Simulation summary

La$_4$ReBr$_5$ in C2/m, #12
functional: r2SCAN+rVV10
wavelength (dip in reflectance): 390 nm
reflectance (dip in reflectance): 26 %